Simulation summary

| formula | system | functional | mixing energy relative to isostructural In2Ga2S3Se and In2Al2S3Se sheets [meV atom⁻¹] |
|---|---|---|---|
| In2AlGaS3Se | sheet | PET-OMat-S (machine-learned potential) | 0.663 |